AlB5As6 (space group Pm), (100) plane strained biaxially by +3%
functional: rev-vdW-DF2
ΔE vs. the undeformed cell: 22.25 meV per atom
mean in-plane stress σ_∥ (positive = tensile): 7.365 GPa

wurtzite MgTe (space group P63mc), +2.4% uniaxial strain along [0001]
functional: MACE-MPA-0 (machine-learned potential)
ΔE vs. the undeformed cell: 3.177 meV per atom
tension-positive uniaxial stress: 1.247 GPa